* cubic TiPtSi (space group F-43m), pressurized to 6 GPa: r2SCAN a-axis length 5.810 Å, calculated density 9.180 g cm⁻³, mean nearest-neighbour distance 2.516 Å, shortest center-to-vertex distance in the Si coordination polyhedron 2.516 Å, longest Si–neighbour distance in the first coordination sphere 2.516 Å, (V − V0)/V0 -3.058 %
* tetragonal CaNiSiGe2 (space group I4mm): PBEsol formation energy from the elements -0.51 eV per atom